{"compound": "tetragonal Gd3Se2F4", "space_group": "I4/mmm, #139", "method": "DFT-HSE06", "theoretical E_gap [eV]": 0.00}
{"compound": "tetragonal WCoPt2", "space_group": "I4/mmm, #139", "system": "spin-paired calculation", "method": "SOGGA11", "density of states N(E) averaged over approximately EF ± 0.4 eV [states/eV per atom]": 1.141}
{"compound": "orthorhombic Tl2MnAlF7", "space_group": "Imma, #74", "method": "DFT-r2SCAN", "max. atomic spin moment ms [μ_B]": 4.640}
{"compound": "cubic Ni7Cd", "space_group": "Fm-3m, #225", "system": "cell parameters taken from Ni7Zn", "method": "DFT-PBEsol", "elastic modulus C44 [GPa]": 161.3, "max. atomic spin moment ms [μ_B]": 0.465, "Poisson's ratio (Hill)": 0.329, "speed of sound (longitudinal, polycrystalline) [km/s]": 6.422, "isotropic aggregate VS [km/s]": 3.246, "Debye temperature from elastic wave velocities [K]": 493.2}
{"compound": "BaSnCl4", "space_group": "P4/mmm", "method": "DFT-HSE06", "volume [Å³ per atom]": 30.2}
{"compound": "tetragonal Sr3W2N6", "space_group": "I4/mmm, #139", "system": "cell parameters taken from Ca3W2N6", "method": "DFT-PBEsol", "density of states N(E) averaged over approximately EF ± 0.4 eV [states/eV per atom]": 0.102}
{"compound": "trigonal In3Ga4BP8", "space_group": "P3m1, #156", "method": "PET-OMAD-S (machine-learned potential)", "VRH shear modulus G [GPa]": 36.71, "Hill-averaged Young's modulus [GPa]": 94.87, "elastic modulus C11 [GPa]": 119.5, "elastic modulus C12 [GPa]": 55.75, "elastic modulus C13 [GPa]": 41.09, "elastic modulus C33 [GPa]": 175.0}
{"compound": "monoclinic Zr2Ti3Ge4", "space_group": "P21/c, #14", "system": "under an applied pressure of 2 GPa", "method": "DFT-r2SCAN", "density of states N(E) averaged over approximately EF ± 0.4 eV [states/eV per atom]": 0.577}